Computed values

We ran SCAN+rVV10 on the (100) facet of CoNiCu (No. 129) (6.2 Å slab) and found that its mean density of states in a window of roughly ±0.2 eV centred on E_F is 0.682 states/eV per atom, its spin polarization P close to the Fermi level is -57.12 % and its largest on-site spin moment is 2.021 μ_B.
We ran BLYP on the (110) facet of ScPdCuSn (No. 216) (6.8 Å slab) and found that its mean density of states in a window of roughly ±0.2 eV centred on E_F is 0.722 states/eV per atom.
When the (110) facet of TiIrCuAl (No. 216) (6.4 Å slab) is calculated with vdW-DF-cx, the mean density of states in a window of roughly ±0.2 eV centred on E_F is 0.776 states/eV per atom.
When the (010) facet of Hf₂ZrIrAu₂Al₃ (No. 38) (5.8 Å slab) is calculated with HSE06 hybrid DFT, the mean density of states in a window of roughly ±0.2 eV centred on E_F is 0.492 states/eV per atom.